First-principles data

crystal	symmetry	system	method	remark	result
tetragonal Sn2Ru	No. 140	substitutional Pt on the Sn site (Pt_Sn), 1-in-16 replacement	optB88-vdW	-	DOS within ~0.4 eV of EF 0.652 states/eV per atom
tetragonal InNi3Y2Ge4	No. 115	-	r²SCAN	-	DOS within ~0.4 eV of EF 0.359 states/eV per atom
monoclinic Si7C	No. 6	-	AM05	-	DOS within ~0.4 eV of EF 0.107 states/eV per atom
monoclinic TaTi2SiGe5	No. 5	-	WC	-	DOS within ~0.4 eV of EF 0.348 states/eV per atom
Ru4Al3B2	P4/mmm	Ge substituting for Al (next to 2 Al, 4 B and 8 Ru), 1 in 12	PBEsol	-	DOS within ~0.4 eV of EF 0.286 states/eV per atom
tetragonal RhRu3Y4	No. 123	substitutional Co on the Ru site (Co_Ru) (site 2 of 3), 1-in-12 replacement	HSE06	-	DOS within ~0.4 eV of EF 0.464 states/eV per atom
hexagonal Ti2SiN	No. 194	neutral N-on-Si antisite defect (N_Si), simulation box of 32 atoms	r²SCAN+D3(BJ)-ATM	-	DOS within ~0.4 eV of EF 0.416 states/eV per atom
cubic Ni2ZrSc	No. 225	neutral Zr-on-Ni antisite defect (Zr_Ni), simulation box of 32 atoms	PBEsol	-	DOS within ~0.4 eV of EF 0.980 states/eV per atom
rhombohedral Zn7Ti6	No. 166	-	PBEsol	-	DOS within ~0.4 eV of EF 0.942 states/eV per atom; spin polarization around the Fermi energy -4.56 %; max. atomic spin moment ms 0.954 μ_B
orthorhombic Co2FeB4	No. 71	-	r²SCAN	-	DOS within ~0.4 eV of EF 0.350 states/eV per atom; spin polarization around the Fermi energy 10.78 %; max. atomic spin moment ms 2.100 μ_B
Ti2NbCo6Pt3	Pm	Cu substituting for Pt (next to 8 Co, 2 Nb and 2 Ti), 1 in 6	r²SCAN+rVV10	-	DOS within ~0.4 eV of EF 0.459 states/eV per atom; spin polarization around the Fermi energy -73.47 %; net μ_spin per cell 8.224 μ_B; max. atomic spin moment ms 1.392 μ_B
Hf3S2SeTe3	Cm	Bi substituting for Hf (next to 2 S, 1 Se and 3 Te), 1 in 9	HSEsol	-	DOS within ~0.4 eV of EF 0.158 states/eV per atom
tetragonal CoIrW2	No. 123	-	optB86b-vdW	-	DOS within ~0.4 eV of EF 0.605 states/eV per atom
hexagonal InZr4MgC2	No. 187	neutral Mg-on-Zr antisite defect (Mg_Zr) (site 2 of 2), simulation box of 32 atoms	r²SCAN	-	DOS within ~0.4 eV of EF 0.488 states/eV per atom
tetragonal ordered TiPtCuIn0.5Al0.5	No. 115	substitutional Nb on the Ti site (Nb_Ti) (14-fold site), 1-in-8 replacement	r²SCAN+SOC	-	DOS within ~0.4 eV of EF 0.356 states/eV per atom
CoB	Cmcm	-	LDA	-	DOS within ~0.4 eV of EF 0.463 states/eV per atom
PtNiCu2	I4/mmm	Pd substituting for Ni, 1 in 8	HSE06	-	DOS within ~0.4 eV of EF 0.267 states/eV per atom; spin polarization around the Fermi energy -9.82 %; net μ_spin per cell 7.257 μ_B; max. atomic spin moment ms 0.978 μ_B
rhombohedral FeV3Ti2	No. 166	substitutional Mn on the Ti site (Mn_Ti), 1-in-8 replacement	r²SCAN+rVV10	-	DOS within ~0.4 eV of EF 0.837 states/eV per atom; spin polarization around the Fermi energy 21.11 %; max. atomic spin moment ms 3.431 μ_B
tetragonal Sn4Zn3AgBa2	No. 115	-	r²SCAN	-	DOS within ~0.4 eV of EF 0.315 states/eV per atom
Fe3CoPdNi	Pm	-	r²SCAN	-	DOS within ~0.4 eV of EF 0.758 states/eV per atom; spin polarization around the Fermi energy -66.64 %; max. atomic spin moment ms 3.021 μ_B
orthorhombic Ir3MgSr2Sb4	No. 21	-	HSE06	-	DOS within ~0.4 eV of EF 0.384 states/eV per atom
Zr5TaAsN5	P1	middle pair	HSE06	-	DOS within ~0.4 eV of EF 0.267 states/eV per atom
tetragonal ZnPd5Hf	No. 123	neutral missing Hf atom (V_Hf), simulation box of 28 atoms	HSE06	-	DOS within ~0.4 eV of EF 0.362 states/eV per atom
orthorhombic SnSi3CGe3	No. 25	substitutional B on the C site (B_C), 1-in-4 replacement	SOGGA	-	DOS within ~0.4 eV of EF 0.137 states/eV per atom
orthorhombic HgCu2GeS2Te2	No. 42	substitutional Mg on the Cu site (Mg_Cu), 1-in-8 replacement	HSE03	-	DOS within ~0.4 eV of EF 0.127 states/eV per atom
MoSi2-type PdTi2	No. 139	substitutional Ge on the Pd site (Ge_Pd), 1-in-9 replacement	r²SCAN	-	DOS within ~0.4 eV of EF 0.739 states/eV per atom
L12 PtFe3	No. 221	substitutional Pd on the Fe site (Pd_Fe), 1-in-24 replacement	HSE06	doubtful: the cell isn't fully relaxed	DOS within ~0.4 eV of EF 0.378 states/eV per atom; spin polarization around the Fermi energy -51.18 %; net μ_spin per cell 76.4 μ_B; max. atomic spin moment ms 3.422 μ_B
monoclinic Ta3Hf2Si4	No. 14	-	optB88-vdW	-	DOS within ~0.4 eV of EF 0.348 states/eV per atom
tetragonal Si4CGe3	No. 115	neutral missing C atom (V_C), simulation box of 64 atoms	LDA	-	DOS within ~0.4 eV of EF 0.150 states/eV per atom
cubic Ni4IrNb	No. 216	neutral Ni-on-Ir antisite defect (Ni_Ir), simulation box of 24 atoms	HISS	-	DOS within ~0.4 eV of EF 0.538 states/eV per atom
hexagonal PtTiY	No. 189	-	rev-vdW-DF2	-	DOS within ~0.4 eV of EF 1.078 states/eV per atom
cubic TaBaO3	No. 221	-	WC	-	DOS within ~0.4 eV of EF 0.234 states/eV per atom